Computed values

Crystal  Case  Method  Remark  Result
ZrSiO4 glass  one H2 molecule, at one cell's bottleneck, in a ring of 5 Zr, 2 Si and 7 O atoms, centred 1.37 Å from the nearest atom of the undisturbed glass, closest contact H to O 1.92 Å  r²SCAN on r²SCAN+rVV10 geometries  not checked against measurements; a learned potential made the glass; bonds of the glass change  permeation energy barrier ΔE_perm (top of the easiest pathway through the glass, with the free gas as zero) 1.03 eV; E_TS − E_min for diffusion (TS: highest point of the easiest path through the glass, min: lowest-energy site) 1.06 eV
GeS2 glass  one Cl2 molecule, at the bottleneck of one simulation cell, centered 1.91 Å from the nearest atom of the unperturbed glass, shortest guest–host contact Cl···S 3.06 Å  r²SCAN on r²SCAN+rVV10 geometries  not checked against measurements; a learned potential made the glass; for the intact gas, which may also react with the glass  permeation energy barrier ΔE_perm (top of the easiest pathway through the glass, with the free gas as zero) 1.22 eV; E_TS − E_min for diffusion (TS: highest point of the easiest path through the glass, min: lowest-energy site) 1.29 eV
amorphous SiOₓ with x = 1.75 (modelled as Si40O70)  one He atom  r²SCAN on r²SCAN+rVV10 geometries  not checked against measurements; the glass is a bond-switching model  energy barrier for permeation from the gas phase to the highest saddle point on the most favourable path through the glass, median across 5 simulation cells 0.27 eV
amorphous TiSi2O6  one Ar atom, at one cell's bottleneck, in a ring of 1 Ti, 7 Si and 8 O atoms, centred 1.75 Å from the nearest atom of the undisturbed glass, closest contact Ar to O 2.66 Å  PBE0-D3(BJ) on r²SCAN+rVV10 geometries  not checked against measurements; a learned potential made the glass  permeation energy barrier ΔE_perm (top of the easiest pathway through the glass, with the free gas as zero) 1.32 eV; E_TS − E_min for diffusion (TS: highest point of the easiest path through the glass, min: lowest-energy site) 1.45 eV
Hf2Si2O5N2 glass  one H2O molecule, at the bottleneck of one simulation cell, centered 1.18 Å from the nearest atom of the unperturbed glass, shortest guest–host contact H···O 1.79 Å  r²SCAN+rVV10  not checked against measurements; a learned potential made the glass; bonds of the glass change; for the intact gas, which may also react with the glass; the gas reacts beyond the saddle  permeation energy barrier ΔE_perm (top of the easiest pathway through the glass, with the free gas as zero) 2.13 eV; E_TS − E_min for diffusion (TS: highest point of the easiest path through the glass, min: lowest-energy site) 3.03 eV; zero-point energy correction to the permeation barrier 0.13 eV
silicon-rich a-SiN:H ([H] = 13 at.%, cell composition Si52N56H16)  one H2 molecule, at one cell's bottleneck, in a ring of 9 Si and 5 N atoms, centred 1.3 Å from the nearest atom of the undisturbed glass, closest contact H to H 1.91 Å  r²SCAN on r²SCAN+rVV10 geometries  not checked against measurements; the glass is a bond-switching model  permeation energy barrier ΔE_perm (top of the easiest pathway through the glass, with the free gas as zero) 1.29 eV; E_TS − E_min for diffusion (TS: highest point of the easiest path through the glass, min: lowest-energy site) 1.31 eV
BSG dielectric containing four boron atoms per 15 silicon atoms (represented by Si30B8O72)  one triplet O2 molecule, at one cell's bottleneck, in a ring of 8 Si and 8 O atoms, centred 1.98 Å from the nearest atom of the undisturbed glass, closest contact O to B 2.60 Å  rev-vdW-DF2 on r²SCAN+rVV10 geometries  not checked against measurements; the glass is a bond-switching model; the search can miss sites where the gas takes an electron or reacts  permeation energy barrier ΔE_perm (top of the easiest pathway through the glass, with the free gas as zero) 0.65 eV; E_TS − E_min for diffusion (TS: highest point of the easiest path through the glass, min: lowest-energy site) 0.93 eV
Y2Si2O7 glass  one Ne atom, at one cell's bottleneck, in a ring of 3 Y, 1 Si and 4 O atoms, centred 1.74 Å from the nearest atom of the undisturbed glass, closest contact Ne to O 2.27 Å  PBE0-D3(BJ) on r²SCAN+rVV10 geometries  not checked against measurements; a learned potential made the glass; bonds of the glass change  permeation energy barrier ΔE_perm (top of the easiest pathway through the glass, with the free gas as zero) 1.61 eV; E_TS − E_min for diffusion (TS: highest point of the easiest path through the glass, min: lowest-energy site) 1.47 eV
Nb2O5 glass  one N2 molecule, at one cell's bottleneck, in a ring of 5 Nb and 5 O atoms, centred 1.98 Å from the nearest atom of the undisturbed glass, closest contact N to O 2.29 Å  r²SCAN on r²SCAN+rVV10 geometries  not checked against measurements; a learned potential made the glass; bonds of the glass change  permeation energy barrier ΔE_perm (top of the easiest pathway through the glass, with the free gas as zero) 2.98 eV; E_TS − E_min for diffusion (TS: highest point of the easiest path through the glass, min: lowest-energy site) 2.58 eV
Zr2Al2O7 glass  one Ne atom  rev-vdW-DF2 on r²SCAN+rVV10 geometries  not checked against measurements; a learned potential made the glass; in some cells counted from a lower form of the glass  energy barrier for permeation from the gas phase to the highest saddle point on the most favourable path through the glass, median across 5 simulation cells 3.10 eV; diffusion energy barrier ΔE_diff (top of the easiest pathway through the glass, with the lowest-energy site as zero), median value for 5 cells 2.60 eV
Sc2O3 glass  one Ne atom, at one cell's bottleneck, in a ring of 4 Sc and 4 O atoms, centred 1.54 Å from the nearest atom of the undisturbed glass, closest contact Ne to Sc 2.23 Å  rev-vdW-DF2 on r²SCAN+rVV10 geometries  not checked against measurements; a learned potential made the glass; bonds of the glass change  permeation energy barrier ΔE_perm (top of the easiest pathway through the glass, with the free gas as zero) 2.65 eV; E_TS − E_min for diffusion (TS: highest point of the easiest path through the glass, min: lowest-energy site) 2.12 eV
HfAl2O5 glass  one N2 molecule  PBE0-D3(BJ) on r²SCAN+rVV10 geometries  not checked against measurements; a learned potential made the glass; for the intact gas, which may also react with the glass; in some cells the gas is partly an ion, which semilocal DFT favours, or one of the path's saddles is unconfirmed, so the barrier may be too low, or a lower path may be missing, or the gas reacts beyond the saddle  energy barrier for permeation from the gas phase to the highest saddle point on the most favourable path through the glass, median across 5 simulation cells 4.86 eV
organosilicate glass (SiCOH) with one methyl group to each Si (modelled as Si22C22O33H66)  one Cl2 molecule, at one cell's bottleneck, centred 1.33 Å from the nearest atom of the undisturbed glass, closest contact Cl to H 2.53 Å  r²SCAN on r²SCAN+rVV10 geometries  not checked against measurements; the glass is a bond-switching model; for the intact gas, which may also react with the glass; a lower path may be missing  permeation energy barrier ΔE_perm (top of the easiest pathway through the glass, with the free gas as zero) 0.87 eV; E_TS − E_min for diffusion (TS: highest point of the easiest path through the glass, min: lowest-energy site) 0.91 eV
amorphous SiO2 of ordinary density, built by bond switching  one Xe atom  r²SCAN on r²SCAN+rVV10 geometries  not checked against measurements; the glass is a bond-switching model  energy barrier for permeation from the gas phase to the highest saddle point on the most favourable path through the glass, median across 5 simulation cells 2.88 eV; diffusion energy barrier ΔE_diff (top of the easiest pathway through the glass, with the lowest-energy site as zero), median value for 5 cells 2.75 eV
amorphous SiO2 with one OH group to six Si (modelled as Si36O75H6)  one NH3 molecule, at one cell's bottleneck, in a ring of 11 Si and 11 O atoms, centred 2.21 Å from the nearest atom of the undisturbed glass, closest contact H to O 2.02 Å  r²SCAN+rVV10  not checked against measurements; the glass is a bond-switching model; a lower path may be missing  permeation energy barrier ΔE_perm (top of the easiest pathway through the glass, with the free gas as zero) 0.33 eV; E_TS − E_min for diffusion (TS: highest point of the easiest path through the glass, min: lowest-energy site) 1.25 eV; zero-point energy correction to the permeation barrier 0.12 eV
amorphous LaAlO3  one H2 molecule  PBE0-D3(BJ) on r²SCAN+rVV10 geometries  not checked against measurements; a learned potential made the glass; for the intact gas, which may also react with the glass; in some cells the gas reacts beyond the saddle, or a lower path may be missing  energy barrier for permeation from the gas phase to the highest saddle point on the most favourable path through the glass, median across 5 simulation cells 1.22 eV
Y2O3 glass  one Ar atom, at one cell's bottleneck, in a ring of 5 Y and 5 O atoms, centred 1.91 Å from the nearest atom of the undisturbed glass, closest contact Ar to O 2.38 Å  r²SCAN+rVV10  not checked against measurements; a learned potential made the glass; bonds of the glass change  permeation energy barrier ΔE_perm (top of the easiest pathway through the glass, with the free gas as zero) 3.02 eV; E_TS − E_min for diffusion (TS: highest point of the easiest path through the glass, min: lowest-energy site) 2.64 eV; zero-point energy correction to the permeation barrier 0.03 eV
Si28B24N54C8H10 model of amorphous SiBCN with 8 at.% hydrogen  one Xe atom, at one cell's bottleneck, in a ring of 5 Si, 4 B, 1 C and 8 N atoms, centred 1.65 Å from the nearest atom of the undisturbed glass, closest contact Xe to H 2.00 Å  PBE0-D3(BJ) on r²SCAN+rVV10 geometries  not checked against measurements; the glass is a bond-switching model  permeation energy barrier ΔE_perm (top of the easiest pathway through the glass, with the free gas as zero) 1.68 eV; E_TS − E_min for diffusion (TS: highest point of the easiest path through the glass, min: lowest-energy site) 2.02 eV
ZnSnO3 glass  one H2 molecule, at the bottleneck of one simulation cell, centered 1.38 Å from the nearest atom of the unperturbed glass, shortest guest–host contact H···Zn 1.87 Å  rev-vdW-DF2 on r²SCAN+rVV10 geometries  not checked against measurements; a learned potential made the glass; bonds of the glass change; for the intact gas, which may also react with the glass; the gas reacts beyond the saddle; the energy may include a settling of the glass  permeation energy barrier ΔE_perm (top of the easiest pathway through the glass, with the free gas as zero) 1.65 eV; E_TS − E_min for diffusion (TS: highest point of the easiest path through the glass, min: lowest-energy site) 1.29 eV
amorphous Ga2O3  one Kr atom, at one cell's bottleneck, in a ring of 6 Ga and 6 O atoms, centred 1.16 Å from the nearest atom of the undisturbed glass, closest contact Kr to O 2.64 Å  r²SCAN on r²SCAN+rVV10 geometries  not checked against measurements; a learned potential made the glass; bonds of the glass change; a lower path may be missing  permeation energy barrier ΔE_perm (top of the easiest pathway through the glass, with the free gas as zero) 5.97 eV; E_TS − E_min for diffusion (TS: highest point of the easiest path through the glass, min: lowest-energy site) 5.10 eV
Al3O3N glass  one Ne atom, at one cell's bottleneck, in a ring of 5 Al, 1 N and 4 O atoms, centred 1.8 Å from the nearest atom of the undisturbed glass, closest contact Ne to O 2.22 Å  r²SCAN+rVV10  not checked against measurements; a learned potential made the glass; bonds of the glass change  permeation energy barrier ΔE_perm (top of the easiest pathway through the glass, with the free gas as zero) 2.15 eV; E_TS − E_min for diffusion (TS: highest point of the easiest path through the glass, min: lowest-energy site) 1.33 eV; zero-point energy correction to the permeation barrier 0.04 eV
GeSe2 glass  one HF molecule  r²SCAN on r²SCAN+rVV10 geometries  not checked against measurements; a learned potential made the glass; in some cells a lower path may be missing, or what the saddle joins is unconfirmed, or the top is approximate, as no saddle converged  energy barrier for permeation from the gas phase to the highest saddle point on the most favourable path through the glass, median across 5 simulation cells 0.10 eV; diffusion energy barrier ΔE_diff (top of the easiest pathway through the glass, with the lowest-energy site as zero), median value for 5 cells 0.44 eV
CaMgSi2O6 glass  one He atom, at one cell's bottleneck, in a ring of 1 Ca, 2 Mg, 3 Si and 6 O atoms, centred 1.65 Å from the nearest atom of the undisturbed glass, closest contact He to Ca 2.12 Å  PBE0-D3(BJ) on r²SCAN+rVV10 geometries  not checked against measurements; a learned potential made the glass; bonds of the glass change  permeation energy barrier ΔE_perm (top of the easiest pathway through the glass, with the free gas as zero) 0.83 eV; E_TS − E_min for diffusion (TS: highest point of the easiest path through the glass, min: lowest-energy site) 0.82 eV
a-SiO_x with x = 1.5 (simulation cell: Si44O66)  one N2 molecule  r²SCAN+rVV10  not checked against measurements; the glass is a bond-switching model; in some cells the top is approximate, as no saddle converged  energy barrier for permeation from the gas phase to the highest saddle point on the most favourable path through the glass, median across 5 simulation cells 0.94 eV; activation energy for permeation with ZPE correction (peak of the most favourable route through the glass, measured from the free gas, median across 5 cells) 0.99 eV
hydrogenated amorphous silicon, with 10% H (modelled as H12Si108)  one Xe atom, at one cell's bottleneck, centred 1.38 Å from the nearest atom of the undisturbed glass, closest contact Xe to Si 2.67 Å  r²SCAN on r²SCAN+rVV10 geometries  not checked against measurements; a learned potential made the glass; bonds of the glass change; what the saddle joins is unconfirmed; the barrier is only a lower bound for its path; another electronic state may be lower; a lower path may be missing  permeation energy barrier ΔE_perm (top of the easiest pathway through the glass, with the free gas as zero) 6.70 eV; E_TS − E_min for diffusion (TS: highest point of the easiest path through the glass, min: lowest-energy site) 5.89 eV
InGaZnO4 glass  one Kr atom, at the bottleneck of one simulation cell, centered 0.84 Å from the nearest atom of the unperturbed glass, shortest guest–host contact Kr···Zn 2.53 Å  r²SCAN+rVV10  not checked against measurements; a learned potential made the glass; bonds of the glass change; the gas only turns or shifts at the saddle; one of the path's saddles is unconfirmed, so the barrier may be too low; a lower path may be missing  permeation energy barrier ΔE_perm (top of the easiest pathway through the glass, with the free gas as zero) 5.01 eV; E_TS − E_min for diffusion (TS: highest point of the easiest path through the glass, min: lowest-energy site) 2.83 eV; zero-point energy correction to the permeation barrier 0.02 eV